Computed values

1. V2W3CN4 (space group P3m1), neutral W vacancy (site 3 of 3), 40-atom cell: r²SCAN density of states within about 0.4 eV of the Fermi level 0.196 states/eV per atom
2. Sr2YCu3O6 (space group P4/mmm): HSE (remark: doubtful: it includes the strain energy of another functional's geometry) formation energy -1.91 eV per atom